Rb2PbSeS2 (P-1)
functional: r2SCAN+rVV10
calculated smallest direct band-gap energy Eg,dir: 1.67 eV
calculated Eg (with SOC): 1.62 eV

LuPoBr (Pmmn)
functional: r2SCAN shifted to the HSE06 gap + spin-orbit coupling
refractive index for 589 nm light polarised parallel to the a-axis: 3.28
nb(589 nm): 3.82
n (E ∥ c, λ = 589 nm): 2.60

Ra2LuPoO6 (Fm-3m)
functional: DFT (r2SCAN)
formation enthalpy: -2.55 eV per atom

CaPd7 (Fm-3m)
functional: DFT (r2SCAN)
plasma energy: 4.66 eV
RMS Fermi velocity: 2.99 ×10⁵ m/s
λ × ρ0: 8.47 ×10⁻¹⁶ Ω m²

KMgVO4 (R-3)
functional: DFT (r2SCAN)
effective mass of conduction electrons within the a–b plane: 9.3 m0
c-axis electron effective mass: 46 m0

Ca2GeO4 (P21/c)
functional: DFT (r2SCAN)
rigidity modulus: 45.6 GPa
Young modulus: 119 GPa
Poisson's ratio: 0.30
calculated density: 3.94 g/cm³
hydrostatic bulk modulus: 99.1 GPa
universal elastic anisotropy (AU): 0.81
lab value: Ca2GeO4 (γ, olivine type, Pnma): density 3.53 g/cm³

Zr4C2BiAs (P-6m2)
functional: DFT (r2SCAN)
plasma energy: 3.74 eV
RMS Fermi velocity: 4.49 ×10⁵ m/s
λ × ρ0: 16.9 ×10⁻¹⁶ Ω m²
lowest plasma frequency ωp: 1.66 eV
largest intraband plasma frequency: 4.43 eV
ρ × λ (best axis): 12.2 ×10⁻¹⁶ Ω m²

Ba5Ni2 (C2/c)
functional: DFT (r2SCAN)
magnetization M: 0.00 μ_B/atom

C28H28O2P2 (P-1)
functional: hybrid DFT (HSE06)
calculated smallest direct band-gap energy Eg,dir: 5.06 eV
calculated Eg (with SOC): 5.06 eV

Co2Si3P (P-4m2)
functional: DFT (r2SCAN)
rigidity modulus: 65.7 GPa
Young modulus: 175 GPa
Poisson's ratio: 0.34
calculated density: 5.21 g/cm³
hydrostatic bulk modulus: 178 GPa
universal elastic anisotropy (AU): 0.67

CsLi2BiI6 (R-3)
functional: r2SCAN+rVV10 shifted to the HSE06 gap
refractive index extrapolated to infinite wavelength: 2.07
high-frequency dielectric constant ε∞: 4.27
index of refraction at 589 nm: 2.20
long-wavelength birefringence: 0.059
refractive-index anisotropy at 589 nm: 0.086
V-number: 10

LaNi2Si3 (I4/mmm)
functional: DFT (r2SCAN)
remark: metallic, and in good metals electrons carry most of the heat
B/G: 1.77
longitudinal sound velocity: 6.09 km/s
shear-wave speed cs: 3.45 km/s
vm: 3.84 km/s
TD: 451 K
minimum lattice thermal conductivity κ_min: 1.1 W m⁻¹ K⁻¹

MgC2S2O6F6 (R-3)
functional: r2SCAN+rVV10 shifted to the HSE06 gap
refractive index extrapolated to infinite wavelength: 1.50
high-frequency dielectric constant ε∞: 2.24
index of refraction at 589 nm: 1.51
long-wavelength birefringence: 0.049
refractive-index anisotropy at 589 nm: 0.050
V-number: 87

LiGa(SeO3)2 (I-42d)
functional: DFT (r2SCAN)
Ga NQCC (absolute value): 4.30 MHz
highest-frequency Ga NQR line: 2.27 MHz
Vzz(Se): -35.1 ×10²¹ V/m²
EFG asymmetry parameter η at the Se site: 0.10

RbK2PuBr6 (P21/c)
functional: r2SCAN+rVV10
separation of the two highest valence bands in the VBM spin channel: 0.00 eV
ΔE to VB top of opposite spin: 1.85 eV

CaIrTeO6 (P-31c)
functional: DFT (r2SCAN)
electron band mass: 11.00 m0